DFT results

crystal & system & method & remark & result \\
\hline
the reaction CHC* → CH* + C* on Ni-terminated δ-Ni2Si(100) (axes b < a < c) & - & r2SCAN+rVV10//rev-vdW-DF2 & not checked against measurements & reaction energy relative to isolated adsorbed species, without coadsorbate interactions 0.68 eV \\
reaction chd* → cyclo[CH2CHCHCHCHCH]* + H* on Al-terminated γ-TiAl(110) & chd: 1,3-cyclohexadiene & RPBE//rev-vdW-DF2 & not checked against measurements & reaction energy relative to isolated adsorbed species, without coadsorbate interactions -0.10 eV \\
the reaction Ti(NH3)Br3* → TiBr3* + NH3* on N/Ti-terminated TiN(100) & - & r2SCAN+rVV10//rev-vdW-DF2 & this method puts whole depositions too far uphill & reaction energy relative to isolated adsorbed species, without coadsorbate interactions 0.31 eV \\
N2* dissociation to 2 N* on Ru(0001) pre-covered with 11.8 F atoms/nm² & 1.02 nm² cell & RPBE//rev-vdW-DF2 & not checked against measurements & reaction energy relative to isolated adsorbed species, without coadsorbate interactions 0.31 eV \\
CH3CH(CH3)NHCCH* → CH3CH(CH3)NCCH* + H* on Co/Si-terminated CoSi(100) & - & rev-vdW-DF2 & not checked against measurements & reaction energy relative to isolated adsorbed species, without coadsorbate interactions 0.03 eV \\
decomposition of surface-bound Ir(CH2CHCH2)2 to surface-bound Ir(CH2CHCH2)(CH2CCH2) and hydrogen adatom on Ir(111) & - & RPBE//rev-vdW-DF2 & this method puts whole depositions too far uphill & reaction energy relative to isolated adsorbed species, without coadsorbate interactions -0.27 eV \\
amorphous TiO2 with 4.1 OH/nm² & reaction [C4H10O3P]H* + HfCl4 → [C4H10O3P]HfCl3* + HCl at a full inhibitor layer of butylphosphonic acid (bound by BuPO3H2 + OH* → PC4H10O3* + H2O; 3.4 per nm²), 1.46 nm² cell & optB88-vdW//r2SCAN+rVV10 & not checked against measurements; one patch of a glass that a learned potential made & reaction energy to the fully separated products, referenced to the separated reactants -0.79 eV \\
N loss from adsorbed NHN to give NH* and N* on β-Mo2N(001) with Mo/N termination & - & r2SCAN+rVV10//rev-vdW-DF2 & not checked against measurements & reaction energy relative to isolated adsorbed species, without coadsorbate interactions -1.29 eV \\
amorphous Si3N4, surface groups: 4.3 NH2/nm² + 4.3 NH/nm² & reaction NH2* + tBuCOOH → O2CtBu* + NH3 (tBuCOOH = pivalic acid), 1.16 nm² cell & rev-vdW-DF2//r2SCAN+rVV10 & not checked against measurements; its edge-sharing tetrahedra may be unusually reactive; one patch of a glass that a learned potential made; the slab has a lower form & E(adsorbed products) − E(separated reactants) -0.93 eV; reaction energy to the fully separated products, referenced to the separated reactants -0.59 eV; energy of the separated products relative to the separated reactants, with surface annealing -0.72 eV; energy required to desorb the gaseous product 0.35 eV \\
surface reaction Ni(CH3NC(CH2)NCH3)(ads) → Ni(ads) + CH3NC(CH2)NCH3(ads) on NiSi2(111) (Si termination) & - & optB88-vdW//rev-vdW-DF2 & this method puts whole depositions too far uphill & reaction energy relative to isolated adsorbed species, without coadsorbate interactions -0.31 eV \\
splitting of surface-bound BN into adsorbed boron and nitrogen atoms on Rh(211) & - & r2SCAN+rVV10//rev-vdW-DF2 & not checked against measurements; the slab's lower magnetic state isn't used & reaction energy relative to isolated adsorbed species, without coadsorbate interactions -0.14 eV \\
reaction Pt(acac)* → Pt* + acac* on Pt(111) & acac: acetylacetonate & r2SCAN+rVV10//rev-vdW-DF2 & this method puts whole depositions too far uphill & reaction energy relative to isolated adsorbed species, without coadsorbate interactions 0.36 eV \\
decomposition of surface-bound SiH2F2 to surface-bound SiHF2 and hydrogen adatom on Mo(111) & - & rev-vdW-DF2 & not checked against measurements & reaction energy relative to isolated adsorbed species, without coadsorbate interactions -1.18 eV \\
reaction Ta(N(CH3)2)2* → Ta(N(CH3)2)* + N(CH3)2* on Al-terminated Al3Ta(110) & - & optB88-vdW//rev-vdW-DF2 & this method puts whole depositions too far uphill & reaction energy relative to isolated adsorbed species, without coadsorbate interactions 0.32 eV \\
reaction Ir(acac)(CO)2* → Ir(acac)(CO)* + CO* on Si-terminated IrSi(011) (axes b < a < c) & acac: acetylacetonate & optB88-vdW//rev-vdW-DF2 & this method puts whole depositions too far uphill & reaction energy relative to isolated adsorbed species, without coadsorbate interactions -0.87 eV \\
reaction Ta((CH3)3CN)(N(CH3)2)(NH3)* → Ta((CH3)3CN)(NH3)* + N(CH3)2* on N-terminated ε-TaN(10-11) & - & r2SCAN+rVV10//rev-vdW-DF2 & this method puts whole depositions too far uphill & reaction energy relative to isolated adsorbed species, without coadsorbate interactions 0.26 eV \\